DFT results

formula  case  theory  remark  result
clean (0001) surface of β-Si3N4  C atom (bonded to H and 2 C, and to Si of the surface) of intact adsorbed HfCp(NMe2)3, adsorbed at an areal density of 0.67/nm²  r2SCAN ΔSCF on r2SCAN+rVV10 geometries  its lab check passed, but had no case like this; the surface is metastable, as it has a lower form; partly dissociated, with a bond stretched by over 18%; at best metastable, as a reacted form is lower  C 1s binding energy (referenced to the vacuum level of the adsorbate-free surface, calibrated to one measured line) 289.92 eV
adsorbate-free W (110) facet  C atom (bonded to H, 2 C and Ru, and to W of the surface) of intact adsorbed (2,4-dimethylpentadienyl)(ethylcyclopentadienyl)ruthenium, adsorbed at an areal density of 0.88/nm²  r2SCAN ΔSCF on r2SCAN+rVV10 geometries  its lab check passed, but had no case like this; partly dissociated, with a bond stretched by over 18%  binding energy of the C 1s photoemission line (zero at the Fermi level, calibrated using one measured line) 284.81 eV
adsorbate-free Ir (111) facet  C atom (bonded to H and 2 C, and to Ir of the surface; C-C 1.44 to 1.48 Å, C-surface Ir 2.21 Å) of intact adsorbed (1,3-cyclohexadiene)(methylcyclopentadienyl)iridium, adsorbed at an areal density of 0.98/nm²  PBEsol ΔSCF on r2SCAN+rVV10 geometries  its lab check passed, but had no case like this; partly dissociated, with a bond stretched by over 18%  binding energy of the C 1s photoemission line (zero at the Fermi level, calibrated using one measured line) 284.25 eV
bare monoclinic-phase ZrO2 (-111) substrate  C atom (in C2F3O2; bonded to 2 O and C) of reacted CF3COOH (split into C2F3O2 (on Zr) and H (on O)), adsorbed at an areal density of 0.75/nm²  HSE06 ΔSCF on r2SCAN+rVV10 geometries  its lab check passed, but had no case like this; other products may be lower; less sure, as electrons probably drifted into a level that the hole pulls down  C 1s binding energy (referenced to the vacuum level of the adsorbate-free surface, calibrated to one measured line) 294.45 eV
α-cristobalite SiO2(101) with 4.9 single silanols per nm²  C atom (in C8H19HfN2O2; bonded to 3 H and N; one of 2 alike) of the adsorbed product of the step O-Hf(NEtMe)3* + AcOH → O-Hf(NEtMe)2(OAc)* + HNEtMe (earlier: Hf(NEtMe)4 binds at O-H and loses NEtMe as HNEtMe), coverage 0.61 per nm²  PBEsol ΔSCF on r2SCAN+rVV10 geometries  its lab check passed, but had no case like this; the product may have lower forms  C 1s binding energy (referenced to the vacuum level of the adsorbate-free surface, calibrated to one measured line) 290.54 eV
adsorbate-free Ti (0001) facet  C atom (in C3H7O; bonded to 3 H and C; one of 2 alike) of reacted iPrOH (split into C3H7O (on Ti) and H (on Ti)), adsorbed at an areal density of 0.84/nm²  r2SCAN ΔSCF on r2SCAN+rVV10 geometries  its lab check passed, but had no case like this; other products may be lower  binding energy of the C 1s photoemission line (zero at the Fermi level, calibrated using one measured line) 285.01 eV
hydroxylated anatase TiO2(001), with 4.7 terminal OH per nm²  C atom (bonded to H, O and C, and to O of the surface) of intact adsorbed butanal, coverage 0.78 per nm²  HSE06 ΔSCF on r2SCAN+rVV10 geometries  the real surface's full reconstruction is left out; at best metastable, as a reacted form is lower; a bond of the surface opens  C 1s binding energy (referenced to the vacuum level of the adsorbate-free surface, calibrated to one measured line) 293.88 eV
hydroxylated α-Al2O3(0001) surface with 15.3 bridging OH groups per nm²  C atom (in a molecule with no bond to the surface; bonded to 3 H and O; one of 3 alike) of intact adsorbed SiPh(OMe)3, adsorbed at an areal density of 0.73/nm²  PBEsol ΔSCF on r2SCAN+rVV10 geometries  its lab check passed, but had no case like this  C 1s binding energy (referenced to the vacuum level of the adsorbate-free surface, calibrated to one measured line) 291.42 eV
bare cubic TaN(100), distorted  C atom (bonded to 2 H and 2 C; 2.7 Å above the adsorbate-free surface's top heavy atom) of intact adsorbed Ru(EtCp)2, coverage 0.65 per nm²  r2SCAN ΔSCF on r2SCAN+rVV10 geometries  its lab check passed, but had no case like this; the thin slab distorts; the surface is metastable, as it has a lower form; a lower magnetic state wasn't used; partly dissociated, with a bond stretched by over 18%; the slab is probably too thin, so it may be 0.4 eV off; a bond of the surface opens  binding energy of the C 1s photoemission line (zero at the Fermi level, calibrated using one measured line) 285.65 eV
bare wurtzite ZnO(10-10)  C atom (in C2H6N; bonded to 3 H and N; one of 2 alike) of the adsorbed product of the step ZrCp(NMe2)3 → Zr(C5H5)(NMe2)2* + NMe2*, coverage 0.75 per nm²  PBEsol ΔSCF on r2SCAN+rVV10 geometries  its lab check passed, but had no case like this; the product may have lower forms  C 1s binding energy (referenced to the vacuum level of the adsorbate-free surface, calibrated to one measured line) 290.10 eV
adsorbate-free Mo (110) facet  C atom (bonded to H and 2 C, and to 2 Mo of the surface) of intact adsorbed NiCp2, adsorbed at an areal density of 0.89/nm²  RPBE ΔSCF on r2SCAN+rVV10 geometries  its lab check passed, but had no case like this; partly dissociated, with a bond stretched by over 18%; at best metastable, as a reacted form is lower  binding energy of the C 1s photoemission line (zero at the Fermi level, calibrated using one measured line) 284.14 eV
Si(100)-(2×1), with one OH and one H on each dimer, and every OH on the same side of the row  C atom (in a molecule with no bond to the surface; bonded to H and 2 N) of intact adsorbed imidazole, coverage 0.85 per nm²  HSE06 ΔSCF on r2SCAN+rVV10 geometries  the surface is metastable, as it has a lower form  C 1s binding energy (referenced to the vacuum level of the adsorbate-free surface, calibrated to one measured line) 291.58 eV